With rev-vdW-DF2, we obtain for the reaction Ir(hfac)(CO)2* → Ir(CF3C(O)CC(CF3)O)(CO)2* + H* on Ir(111) precovered with 5.0 O per nm² (1.61 nm² cell, hfac: hexafluoroacetylacetonate) (remark: this method missed its lab check on clean surfaces' barriers; the barrier may be far too high, as the path may not begin at the reactant's lowest pose) a transition-state energy relative to the adsorbed reactant of 1.28 eV, a transition-state energy referenced to the vapor-phase reactant of -1.11 eV and a difference in gas-referenced transition-state energy between the covered and clean surfaces (covered − clean) of 0.67 eV.

With rev-vdW-DF2, we obtain for the reaction (CH3)3CNH2* → CH3C(CH2)(CH3)NH2* + H* on Rh(111) precovered with 1.9 (EtCp) per nm² (1.57 nm² cell) (remark: this method missed its lab check on clean surfaces' barriers) a transition-state energy relative to the adsorbed reactant of 0.84 eV.

Calculations on the reaction Ru(cymene)(tmm)* → Ru(cymene)* + tmm* on Ru(0001) precovered with 1.9 tmm per nm² (1.59 nm² cell, cymene: p-cymene, tmm: trimethylenemethane) with rev-vdW-DF2 (remark: this method missed its lab check on clean surfaces' barriers; only an estimate, as no saddle converged) yield a transition-state energy relative to the adsorbed reactant of 1.82 eV and a transition-state energy referenced to the vapor-phase reactant of 0.83 eV.

With RPBE//rev-vdW-DF2, we obtain for the reaction Al(C2H5)3* → Al(C2H5)2* + C2H5* on Al/Ni-terminated NiAl(110) precovered with 1.2 iPr-amd per nm² (1.64 nm² cell, iPr-amd: N,N'-diisopropylacetamidinate) (remark: the layer rearranges into a higher form than its reference, and a lower one may exist; an earlier saddle may be higher; the reactant is unbound in this method, so this means little) a transition-state energy relative to the adsorbed reactant of 0.93 eV.

With optB88-vdW//rev-vdW-DF2, we obtain for HCOOH* → HCOO* + H* on Mo(110) precovered with 1.8 CH2CHCHCH2/nm² (A = 1.12 nm²) (remark: the same calculation in rev-vdW-DF2 missed its lab check on clean surfaces' barriers; the layer has a lower arrangement that the search missed) a transition-state energy relative to the adsorbed reactant of 0.59 eV, a reverse reaction barrier with respect to separately adsorbed products of 1.94 eV and a difference in gas-referenced transition-state energy between the covered and clean surfaces (covered − clean) of -0.06 eV.

With rev-vdW-DF2, we obtain for Al(N(CH3)2)F(ad) dissociation to AlF(ad) + N(CH3)2(ad) over Ni2Al3(10-11) with Al termination (remark: this method missed its lab check) a transition-state energy relative to the adsorbed reactant of 0.79 eV.

Calculations on the reaction Ni(Me-amd)* → Ni* + Me-amd* on Ni/Si-terminated NiSi(010) (axes b < a < c) (Me-amd: N,N'-dimethylacetamidinate) with r2SCAN+rVV10//rev-vdW-DF2 (remark: the same calculation in rev-vdW-DF2 missed its lab check; the barrier may be too low, as DFT didn't follow the whole path) yield a transition-state energy relative to the adsorbed reactant of 0.65 eV.

Calculations on the MoSi2(110) surface step SiFI3(a) → SiI3(a) + F(a) (tetragonal phase, Mo/Si-terminated) with rev-vdW-DF2 (remark: this method missed its lab check; the saddle has no imaginary mode on a rigid slab; it probably has a faster way to split; an earlier saddle may be higher) yield a transition-state energy relative to the adsorbed reactant of 0.61 eV and a transition-state energy referenced to the vapor-phase reactant of -2.52 eV.